First-principles data

r2SCAN+rVV10 gives Ba4Au2Br (R-3m) (remark: the magnetic order is undecided) a maximum local moment m_max of 0.04 μB, a saturation magnetisation μ_0M_s of 0.03 T and an unsigned degree of spin polarisation at E_F of 39 %. r²SCAN predicts that the (0001) face of Sr2Ni3 (R-3m) has a surface energy per unit area of 0.37 J/m2. HSE06 gives ZrPtSn (F-43m) a calculated direct gap E_g^dir of 2.17 eV and a calculated band gap in the presence of spin-orbit coupling of 1.19 eV. r2SCAN+rVV10 predicts that a neutral Zn vacancy in Ti6PdZn (Pm-3) (Zn-rich) has a ΔE_f of 3.47 eV.